At the LAK on r2SCAN geometries level, an In atom (bonded to 6 O at 2.11 to 2.29 Å) in amorphous In-Zn oxide (In:Zn = 5:1) (defect-free, quenched sample 6) (remark: such values missed their lab check, which had only other elements; a learned potential made the glass) shows an indium-115 quadrupolar coupling C_Q of -191 MHz.
According to HSE06 on r2SCAN geometries, an In atom (bonded to 6 O; 3.42 Å from the defect) at an O vacancy (charge +2; the missing O was bonded to 1 In and 2 Ga; nearest metals Ga at 2.1 Å, Ga at 2.2 Å, In at 2.8 Å, In at 3.4 Å and In at 3.5 Å) in amorphous In-Ga-Zn-O (In:Ga:Zn = 3:1:1) (remark: such values missed their lab check, which had only other elements; a learned potential made the glass) has an indium-115 quadrupolar coupling C_Q of -318 MHz.
According to r²SCAN, an In atom (bonded to 5 O; to 6 O without the defect; 2.55 Å from the defect) at an O vacancy holding one H (charge +1; as H on metal; the missing O was bonded to 4 In; nearest metals In at 2.2 Å, In at 2.3 Å, In at 2.3 Å, In at 2.6 Å and In at 3.9 Å) in amorphous In2O3 (remark: such values missed their lab check, which had only other elements; a learned potential made the glass) has an indium-115 quadrupolar coupling C_Q of -279 MHz and an asymmetry parameter η of the electric field gradient tensor of 0.83.
At the r²SCAN level, an In atom (bonded to 5 O; 2.57 Å from the defect) at interstitial H (charge +1; as a hydroxyl; nearest metals In at 2.5 Å, In at 2.6 Å, Zn at 2.7 Å, In at 2.8 Å and Zn at 2.9 Å) in amorphous indium zinc oxide with an atomic In:Zn ratio of 2:1 (remark: such values missed their lab check, which had only other elements; a learned potential made the glass) shows an indium-115 quadrupolar coupling C_Q of 163 MHz and an asymmetry parameter η of the electric field gradient tensor of 0.73.
According to LAK on r2SCAN geometries, an In atom (bonded to 6 O at 2.08 to 2.34 Å) in amorphous In-Ga oxide (In:Ga = 3:1) (defect-free, quenched sample 6) (remark: such values missed their lab check, which had only other elements; a learned potential made the glass) has an indium-115 quadrupolar coupling C_Q of 114 MHz.
According to r²SCAN, an In atom (with a share of the trapped electrons; neighbours O at 2.19, 2.22, 2.26, 2.29 and 2.64 Å; nearest metal Ga at 2.66 Å; 1.75 Å from the defect) at an O vacancy (charge 0; the missing O was bonded to 1 In and 2 Ga; nearest metals In at 1.8 Å, Ga at 1.8 Å, Ga at 2.7 Å, Ga at 3.0 Å and In at 3.6 Å) in amorphous indium gallium oxide with an atomic In:Ga ratio of 2:1 (remark: such values missed their lab check, which had only other elements; a learned potential made the glass; the structure isn't a minimum in HSE06; it may ionize in a larger cell) has an indium-115 quadrupolar coupling C_Q of 283 MHz and an asymmetry parameter η of the electric field gradient tensor of 0.42.
According to LAK on r2SCAN geometries, an In atom (bonded to 6 O at 2.10 to 2.30 Å) in amorphous In-Ga-Zn-O (In:Ga:Zn = 2:1:3) (quenched, defect-free, sample ID 5) (remark: such values missed their lab check, which had only other elements; a learned potential made the glass) has an indium-115 quadrupolar coupling C_Q of -182 MHz.
According to LAK on r2SCAN geometries, an In atom (bonded to 6 O; to 5 O without the defect; 3.98 Å from the defect) at an O vacancy (charge +2; the missing O was bonded to 1 In and 2 Ga; nearest metals In at 2.1 Å, Ga at 2.2 Å, Ga at 2.4 Å, Ga at 3.0 Å and Ga at 3.7 Å) in amorphous indium gallium oxide with an atomic In:Ga ratio of 1:2 (remark: such values missed their lab check, which had only other elements; a learned potential made the glass; includes a lasting rearrangement of the glass) has an indium-115 quadrupolar coupling C_Q of -197 MHz.
At the r²SCAN level, an In atom (bonded to 6 O; 3.84 Å from the defect) at interstitial H (charge +1; as a hydroxyl; nearest metals In at 2.6 Å, Ga at 2.7 Å, In at 2.7 Å, In at 3.3 Å and In at 3.4 Å) in amorphous In-Ga-Zn-O (In:Ga:Zn = 10:1:1) (remark: such values missed their lab check, which had only other elements; a learned potential made the glass; includes a lasting rearrangement of the glass) shows an indium-115 quadrupolar coupling C_Q of -205 MHz and an asymmetry parameter η of the electric field gradient tensor of 0.78.
At the HSE06 on r2SCAN geometries level, an In atom (bonded to 6 O; 3.71 Å from the defect) at interstitial H (charge -1; as H on metal; nearest metals Ga at 1.6 Å, Ga at 2.9 Å, In at 3.0 Å, Zn at 3.5 Å and Ga at 3.5 Å) in amorphous In-Ga-Zn-O (In:Ga:Zn = 3:2:1) (remark: such values missed their lab check, which had only other elements; a learned potential made the glass; usually not the lowest form at this charge) shows an indium-115 quadrupolar coupling C_Q of 199 MHz.
According to r²SCAN, an In atom (bonded to 5 O and 1 H; to 6 O without the defect; 2.01 Å from the defect) at an O vacancy holding one H (charge +1; as H on metal; the missing O was bonded to 1 In and 2 Ga; nearest metals Ga at 2.0 Å, In at 2.1 Å, Ga at 3.0 Å, Ga at 3.1 Å and Ga at 3.6 Å) in amorphous indium gallium oxide with an atomic In:Ga ratio of 1:5 (remark: such values missed their lab check, which had only other elements; a learned potential made the glass) has an indium-115 quadrupolar coupling C_Q of 211 MHz and an asymmetry parameter η of the electric field gradient tensor of 0.56.
At the r2SCAN with semicore states level, an In atom (bonded to 4 O at 2.03 to 2.10 Å) in amorphous In-Ga-Zn-O (In:Ga:Zn = 4:1:1) (quenched, defect-free, sample ID 7) (remark: such values missed their lab check, which had only other elements; a learned potential made the glass) shows an indium-115 quadrupolar coupling C_Q of 215 MHz.